DFT results

revTPSS predicts that a (112̄0) slab of trigonal SrSn₂Te₃ (space group #164) (d_slab = 11.3 Å) has an ionization energy of 4.0 eV. rev-vdW-DF2 gives a (010) slab of orthorhombic SrPtCuAl₅ (space group #44) (d_slab = 18.2 Å) a calculated band gap of 0.0 eV. HSE06 gives the (10-10) surface of ScS (space group P63/mmc) (12.3 Å film) a density of states within about 0.2 eV of the Fermi level of 0.458 states/eV per atom. LDA gives a substitutional mercury dopant (Hg_Al) (site 1 of 4) in trigonal Al (space group #157) (1 of 54 replaced) (remark: doubtful: it includes the strain energy of another functional's geometry) a substitution energy of 0.3 eV. r2SCAN+rVV10 predicts that monoclinic Sr₂Sc₂O₅ (space group #12) has a volume of 14 Å³ per atom. PBEsol gives a (110) slab of tetragonal CoNiCu₃ (space group #107) (d_slab = 7.0 Å) a work function of 4.8 eV. HSE06 predicts that Ca substituting for Sr in SrPtAs (space group I41md) (1 in 10) (remark: doubtful: it includes the strain energy of another functional's geometry) has a substitution energy of 0.1 eV. PBEsol+DMFT gives a substitutional hafnium impurity at the tantalum site (Hf_Ta) (site 2 of 2) in monoclinic Ta₂WMoN₄ (space group #10) (1 of 8 replaced) a largest lasting moment of a d shell in the paramagnet of 0.085 μB and a largest instantaneous moment of a d shell of 1.643 μB.